First-principles data

At the rev-vdW-DF2//r2SCAN+rVV10 level, the reaction GaMe3 → GaMe2* + Me* (GaMe3 = trimethylgallium) at a full inhibitor layer of (dimethylamino)trimethylsilane (bound by SiMe3(NMe2) → SiC5H14N* + ½ H2; 2.0 per nm²) on clean Mo(110) surface (1.54 nm² of surface per supercell) (remark: not checked against measurements; the inhibitors move aside, over an unknown barrier; the top may be a constrained point on the way into the layer) shows a transition-state energy (relative to the separated reactants) of -0.22 eV.